Simulation summary

HfSeTe, sheet, +1.2% biaxial strain in its plane
functional: DFT (PBE)
remark: without LO-TO splitting
highest-frequency Γ mode without LO–TO splitting: 197 cm-1